We ran r2SCAN meta-GGA on Ra$_2$EuBiO$_6$ (C2/m) and found that its cohesive energy is 4.86 eV/atom, its density is 8.98 g/cm³ and its formation energy with spin-orbit coupling is -2.380 eV/atom.
We ran r2SCAN with HSE06 band edges on substitutional vanadium on the Ti site in TiGe$_2$O$_6$ (C2/c) (in the growth that favours it most) and found that its formation energy with Fermi level at valence band top (charge 0) is 0.59 eV.
When n-type carriers in SnAs$_4$Te$_7$ (P$\bar{3}$m1) is calculated with HSE06 + SOC, the Seebeck coefficient at 900 K (doping 1e+18 per cm³) is -3 μV/K, the Seebeck coefficient at 900 K (doping 1e+19 per cm³) is -34 μV/K and the Seebeck coefficient at 900 K (doping 1e+20 per cm³) is -170 μV/K.
We ran r2SCAN + SOC on BaSrOTe (P4/nmm) and found that its undoped Seebeck coefficient with scattering by density of states (900 K) is -1004 μV/K.
When the rock salt-type NaF(001)–Sn(100) interface is calculated with r2SCAN+rVV10, the spacing is 3.31 Å.
We ran HSE06 + SOC on n-type carriers in ReP$_3$ (Pnma) and found that its Seebeck coefficient at 300 K (doping 1e+18 per cm³) is -424 μV/K, its Seebeck coefficient at 300 K (doping 1e+19 per cm³) is -234 μV/K, its Seebeck coefficient at 300 K (doping 1e+20 per cm³) is -106 μV/K and its Seebeck coefficient at 300 K (doping 1e+21 per cm³) is -67 μV/K.
When gold-197 Mössbauer spectra of NiPt$_6$Au (P4/mmm) is calculated with r2SCAN meta-GGA, the quadrupole splitting (Au) is 0.24 mm/s, the field gradient Vzz (Au) is 2.24 ×10²¹ V/m² and the field gradient's asymmetry (Au) is 0.00.
When Ce$_5$Cr$_2$S$_{12}$ (C2/m) is calculated with r2SCAN meta-GGA, the field gradient Vzz (Cr) is 0.71 ×10²¹ V/m², the field gradient's asymmetry (Cr) is 0.97, the quadrupole coupling size (Cr) is 2.57 MHz and the highest NQR line (Cr) is 1.47 MHz.
We ran r2SCAN meta-GGA on the 197Au Mössbauer spectrum of SrCa3Au4 (P4/mmm) and found that its quadrupole splitting (Au) is 0.44 mm/s, its field gradient Vzz (Au) is 3.93 ×10²¹ V/m² and its field gradient's asymmetry (Au) is 0.58.
We ran r2SCAN+rVV10 with HSE06 band edges on a film of Bi$_2$O$_2$Te(103) on RbPrSe$_2$(10$\bar{1}$1) (remark: 4f levels left out) and found that its conduction offset (film less substrate) is -1.64 eV.
We ran r2SCAN+rVV10 on RbHgNpTe$_3$ (Cmcm) and found that its field gradient Vzz (Hg) is -13.9 ×10²¹ V/m² and its field gradient's asymmetry (Hg) is 0.51.
When C$_{12}$H$_{11}$BrN$_2$O$_2$S (P$\bar{1}$) is calculated with r2SCAN+rVV10 shifted to the HSE06 gap, the Abbe number is 4.7.